Computed values

1. A15 Zr₃Sn: GGA-PBEsol net spin moment 0.00 μB/atom
2. CaMoTeO₆ (P4̄2₁m, #113): r²SCAN+U net spin moment 0.00 μB/atom
3. S2O7I3Cl3 (P1): PBE+D3 net spin moment 0.00 μB/atom
4. LaPt₅ (P6/mmm, #191): r²SCAN net spin moment 0.00 μB/atom
5. V₃B₄ (Immm, #71): GGA-PBE net spin moment 0.00 μB/atom
6. Tl₄HgSeS₂ (Cc, #9): r²SCAN+rVV10 net spin moment 0.00 μB/atom
7. Pb₂SnF₆ (P2₁, #4): GGA-PBEsol net spin moment 0.00 μB/atom
8. MnCo₃C (Pm3̄m, #221): GGA-PBE net spin moment 1.26 μB/atom